Calculated properties

HSEsol run on Nb₁₀MoW (space group C2/m, No. 12) finished: computed energy gap = 0.00 eV
r2SCAN+SOC run on Nb₆Mo(100) (space group C2/m, No. 12), 10.2-Å-thick slab finished: surface energy = 2.48 J m-2
r²SCAN run on cubic GaSb, tantalum-on-gallium substitution (TaGa), 6.25% Ta doping finished: net spin magnetisation per cell = 2 Bohr magnetons, maximum local spin moment = 1.214 Bohr magnetons
PET-OMat-S (machine-learned potential) run on Ta2NbN3 (space group Amm2) finished: formation energy = -1.18 eV/atom
SOGGA run on V₄C₂Si (space group Cmcm, No. 63), neutral vanadium monovacancy (v_{V}) (3-fold site), 42-atom supercell finished: DOS near EF (about ±0.4 eV) = 0.597 states/eV per atom
r²SCAN run on Co₄CuAl₅ (space group P4/mmm, No. 123) finished: formation energy = -0.48 eV/atom
r2SCAN+D3(BJ) run on Li₂HfCl₆, sulfur-on-chlorine substitution (SCl) in a sheet, 1/24 substitution (remark: doubtful: it includes the strain energy of another functional's geometry) finished: substitution energy = 3.08 eV
PET-OMat-S (machine-learned potential) run on BaMg5Ga2 (space group Immm), neutral Ba vacancy, 32-atom cell, from the pure elements finished: formation enthalpy = 2.58 eV